DFT results

HSE06 on r2SCAN geometries predicts that an O atom (bonded to 2 Ga and 2 Zn at 1.86 to 2.10 Å) in a-InGaZnO (In:Ga:Zn = 1:3:6) (melt-quench model no. 8, without defects) (remark: such values missed their lab check; a learned potential made the glass) has a quadrupole coupling C_Q of ¹⁷O of 2.63 MHz.
r2SCAN predicts that an O atom (neighbours Ga at 1.89 Å (which has 5 O), Zn at 1.91 Å (4 O), Ga at 1.92 Å (5 O); 3.2 Å from the defect) at interstitial H (charge -1; as H on metal; nearest metals Ga at 1.6 Å, Zn at 1.8 Å, Ga at 3.0 Å, Ga at 3.1 Å and Ga at 3.2 Å) in amorphous oxide of Ga and Zn in the atomic ratio 2:1 (remark: such values missed their lab check; a learned potential made the glass; usually not the lowest form at this charge; includes a lasting rearrangement of the glass) has a quadrupole coupling C_Q of ¹⁷O of 4.50 MHz and a field-gradient asymmetry η of 0.23.
optB88-vdW//rev-vdW-DF2 predicts that the reaction Ni(Me-amd)2* → Ni(Me-amd)* + Me-amd* on Al/Ni-terminated NiAl(110) precovered with 7.3 CH3 per nm² (1.64 nm² cell, Me-amd: N,N'-dimethylacetamidinate) (remark: the same calculation in rev-vdW-DF2 missed its lab check on clean surfaces' barriers; it binds differently on the clean surface) has an energy of the transition state less that on the clean surface, both relative to the gas of 2.22 eV.
rev-vdW-DF2 predicts that the CHCNH/Pt(111) adsorption system has a shortest bond from adsorbate C to surface Pt of 2.04 Å, a C-H bond length within the adsorbate of 1.10 Å, a C-C bond length within the adsorbate of 1.45 Å, a C-N bond length within the adsorbate of 1.25 Å and a N-H bond length within the adsorbate of 1.02 Å.
HSE06 on r2SCAN geometries gives phosphorus-doped R3m InGaZnO₄ with a dopant concentration of 1.4×10²¹ cm⁻³ (11.1% of the zinc sites) (non-SOC calculation, crystal with distinct Ga and Zn layers, ordered array of charge-neutral dopants, local symmetry C_s, undoped lattice constants from r2SCAN) (remark: not checked against measurements; the host is distorted throughout the cell; another form is close in energy, and other methods may prefer it) a dopant scattering potential for electrons (rms matrix element times cell volume, between states 0.73 Å⁻¹ apart and 1.51 eV from the band edge) of 38 eV Å³.
HSE06 predicts that Mo on Ti's site in rutile TiO2 (P42/mnm) (charge -1, spin 3/2, about D2h symmetry, nucleus: O with 2 Ti at 1.91 Å and 1 Mo at 2.05 Å, 2.05 Å from the atom with the most spin, mean of 2 alike) has a net p spin on the atom (in its PAW sphere) of -0.009 electrons.
r2SCAN gives an O atom (bonded to 3 Ga; 4.00 Å from the defect) at interstitial H (charge -1; as a hydroxyl; nearest metals Ga at 2.3 Å, Ga at 2.4 Å, Ga at 2.6 Å, Zn at 2.7 Å and Ga at 3.1 Å) in amorphous Ga-Zn oxide (Ga:Zn = 5:1) (remark: such values missed their lab check; a learned potential made the glass; metals trap two of the electrons) a quadrupole coupling C_Q of ¹⁷O of 5.50 MHz and a field-gradient asymmetry η of 0.22.
r2SCAN ΔSCF gives an In atom (neighbours O at 2.14, 2.17, 2.24, 2.25 and 2.40 Å; H at 1.72 Å; nearest metal Ga at 3.11 Å; 1.72 Å from the defect) at interstitial H (charge -1; as H on metal; nearest metals In at 1.7 Å, Ga at 2.3 Å, Ga at 2.7 Å, Ga at 2.9 Å and Ga at 3.0 Å) in amorphous oxide of In and Ga in the atomic ratio 1:5 (remark: not checked against measurements; a learned potential made the glass; usually not the lowest form at this charge; includes a lasting rearrangement of the glass; without the cell's charged background, about 0.2 eV higher per unit of positive charge) a core-level In 3d binding-energy shift (relative to its element's mean in the defect-free film) of -0.58 eV.